Computed values

Calculations on tetragonal Zr4Ta4HgAu3 (#107) with r2SCAN meta-GGA yield a frequency of the lowest Γ-point optical mode (negative values denote imaginary frequencies) of 59.29 cm-1. Calculations on Sr2CoAuP2 (P-6m2) with PET-OMat-S (machine-learned potential) yield a frequency of the lowest Γ-point optical mode (negative values denote imaginary frequencies) of 67.78 cm-1. Calculations on SnGeSiO6 (P312) (-3% biaxial strain in the (0001) plane) with HSE06 hybrid DFT yield a frequency of the lowest Γ-point optical mode (negative values denote imaginary frequencies) of 230.2 cm-1. Calculations on tetragonal Bi2O2Te (#139) (-0.8% isotropic strain within the (001) plane) with r2SCAN meta-GGA yield a frequency of the lowest Γ-point optical mode (negative values denote imaginary frequencies) of 36.27 cm-1.